Simulation summary

Within PBE+D3(BJ), lead(II) oxide (PbO) (Pmn2_1, #31) is found to have a volumetric mass density of 9.815 g/cm³, a mean distance to the closest neighbouring atom of 2.253 Å and an a-axis lattice constant of 3.533 Å. Experiment gives PbO (phase not stated) a density of 9.53 g/cm³.
cubic strontium stannate was studied in PBE, where its volumetric mass density equals 6.072 g/cm³, its mean distance to the closest neighbouring atom equals 2.227 Å, its a-axis lattice constant equals 4.112 Å and its minimum Sn–neighbor distance d_min equals 2.056 Å. In experiments on SrSnO3 (perovskite, Pnma), the density is 6.434 g/cm³ (from unit-cell volume).
aluminum antimonide (AlSb) (Immm, #71) was studied in PBE, where its volumetric mass density equals 5.315 g/cm³, its mean distance to the closest neighbouring atom equals 2.859 Å, its a-axis lattice constant equals 3.293 Å, its cell parameter along the b axis equals 4.936 Å, its c-axis length equals 5.718 Å and its minimum Al–neighbor distance d_min equals 2.859 Å. As measured, AlSb (zincblende, F-43m) has a density of 4.23 g/cm³.
Zn6SSe5 (Cm, #8) was studied in r²SCAN, where its volumetric mass density equals 5.114 g/cm³, its mean distance to the closest neighbouring atom equals 2.411 Å, its a-axis lattice constant equals 20.64 Å, its cell parameter along the b axis equals 3.975 Å, its c-axis length equals 6.879 Å and its conventional unit cell angle β equals 109.5 degrees.